GdFe2SiC in Cmcm by r²SCAN -> shear modulus 83 GPa, modulus of elasticity 207 GPa
Hf3ZnC2 in P63/mmc by r²SCAN -> shear modulus 104 GPa, modulus of elasticity 254 GPa